gas-phase dissociation InH2Ph → InH2 + Ph by ωB97M-V//ωB97X-D3(BJ) (remark: not checked against measurements) => bond dissociation energy (BDE) at 0 K 3.22 eV
zincblende ZnO with 33.3% Mg cation substitution, stress-free, one quasi-random Zn32Mg16O48 cell by r2SCAN+rVV10 => mean net Bader charge of Zn 1.27 e, mean net Bader charge of Mg 1.73 e, mean net Bader charge of O -1.42 e
aqueous Si–N bond cleavage by HF at a Si(OH)-NH corner site of the Si4(NH)6 cage model of silicon nitride (other corners H-terminated), 3 further explicit waters, etchant at 1 mol/L, associative path by LC-ωPBE-D3(BJ)/SMD//B3LYP-D4 (remark: this method missed its lab check; ωB97M-V's Si-N barriers are far below those from measured etch rates) => Δ‡G at 25 °C (greatest increase from the reactants or any preceding local minimum) 17.2 kJ mol⁻¹, log10 of the per-bond transition state theory rate in s⁻¹ at 25 °C in 1 M etchant 9.8
bare Mo(110) surface, reaction Ru(EtCp)2 → C14H17Ru* + H* (by C-H scission; Ru(EtCp)2 = bis(ethylcyclopentadienyl)ruthenium) at a full inhibitor layer of acetylacetone (enol) (bound by Hacac → C5H7O2* + ½ H2; 3.3 per nm²), less one molecule per cell,, 1.54 nm² cell by optB88-vdW//r2SCAN+rVV10 (remark: not checked against measurements) => ΔE_rxn (separated reactants → adsorbed products) -0.44 eV
one Rh atom on free-standing pristine graphene sheet under 4% biaxial tension by r2SCAN+rVV10 (remark: not checked against measurements) => penetration barrier through the sheet from the landing site 6.55 eV
gas-phase dissociation SnF4(PMe3) → SnF4 + PMe3 by ωB97M-V//ωB97X-D3(BJ) (remark: not checked against measurements) => bond dissociation energy (BDE) at 0 K 1.38 eV
amorphous HfO2 with 6.7 OH per nm², reaction O-H* + Hf(NMe2)4 → O-Hf(NMe2)3* + HNMe2 (Hf(NMe2)4 = tetrakis(dimethylamido)hafnium) at a full inhibitor layer of trichloro(propyl)silane (bound by Si(nPr)Cl3 + H* → SiC3H7Cl2* + HCl; 2.5 per nm²), 1.19 nm² cell, gas at 10 Pa by transition-state theory on ωB97M-V//r2SCAN+rVV10 (remark: not checked against measurements; a higher saddle may lie on the way; a surface atom is drawn up, over an unknown barrier; an unconfirmed saddle; one patch of a glass that a learned potential made; other bonds change too; the separated products may be too high; with estimated vibrations) => log10(r_net / s⁻¹) per site at 150 °C, competing reactions neglected -15.8, log10(r_net / s⁻¹) per site at 250 °C, competing reactions neglected -14.0, log10(r_net / s⁻¹) per site at 350 °C, competing reactions neglected -12.8
amorphous SiO2 with 4.1 OH per nm², H2O adsorbed on a full inhibitor layer of methanesulfonic acid (bound by MeSO3H + OH* → CH3SO3* + H2O; 3.4 per nm²), 1.45 nm² cell by HSE06-D3(BJ)//r2SCAN+rVV10 (remark: r2SCAN+rVV10 missed its lab check on layers' densities and losses; one patch of a glass that a learned potential made; the slab has a lower form) => E_ads of the molecule (negative = bound) -0.57 eV
Ni(CH2CHCH2)2* + O* → Ni(CH2CHCH2)(CH2CHCH)* + OH* on Ni(111) by harmonic transition-state theory on RPBE//rev-vdW-DF2 => log10 k_fwd (s⁻¹ per site, unit coverages) at 200 °C 2.9, log10 k_fwd (s⁻¹ per site, unit coverages) at 300 °C 4.8, log10 k_fwd (s⁻¹ per site, unit coverages) at 400 °C 6.1, log10 of the reverse reaction rate per site in s⁻¹ at unit coverages and 300 °C 0.4
α-In2Se3-type Ga2S3 monolayer, at +4% biaxial strain, uniform polarization reversal at fixed lattice by HSE06 on r2SCAN+rVV10 geometries (remark: not checked against measurements; not at this method's own saddle) => switching barrier 10.24 meV per 5-atom cell
(Gd, Ce)-codoped ZrO2 in the antipolar Pbca structure (12.5% and 6.25% cation substitution, respectively, with compensating vacancies at 3.12% of O sites), stress-free, one quasi-random Zr26Gd4Ce2O62 cell by r2SCAN+rVV10 (remark: the antipolar phase is strongly distorted) => mean net Bader charge of Gd 2.21 e, mean net Bader charge of Zr 2.68 e, mean net Bader charge of Ce 2.41 e, mean net Bader charge of O -1.35 e
2H-tungsten disulphide, Cl_i by DD-RSH-CAM (remark: a lower state may be missing; this method missed its lab check) => E(-/+) - E_VBM 0.38 eV, E_CBM - E(-/+) 1.24 eV